crystal & symmetry & system & functional & result \\
\hline
ScPd3Au2 & Cmmm & - & DFT (r2SCAN) & Au-site V$_{zz}$ -11.6 ×10²¹ V/m²; Au quadrupolar asymmetry parameter η$_Q$ 0.40 \\
LaPtAg$_2$ & Cmcm & - & DFT (r2SCAN) & La quadrupolar asymmetry parameter η$_Q$ 0.36; Pt-site V$_{zz}$ 29.9 ×10²¹ V/m²; Pt quadrupolar asymmetry parameter η$_Q$ 0.31 \\
calcium thiocyanate (Ca(SCN)$_2$) & C2/c & at a temperature of 300 K & DFT (r2SCAN) & κ$_L$ along a 1.3 W/mK; lattice thermal conductivity along the b axis 1.7 W/mK; lattice thermal conductivity along the c axis 2.0 W/mK \\
tungsten(IV) telluride (WTe$_2$) & P$\bar{6}$m2 & - & r²SCAN+rVV10 shifted to the HSE06 gap & photon energy hν at the 10 per micron onset of direct absorption 2.10 eV; α$_{dir}$(589 nm) 10 per μm \\